Q: What does DFT (PBEsol) give for AsC2InV4 in P-6m2?
A: The calculated bandgap is 0.0 eV.

Task: estimate the HSE06 hybrid DFT result for Ge2Pd4Si2W2Zr in Immm.
Answer: calculated bandgap 0.0 eV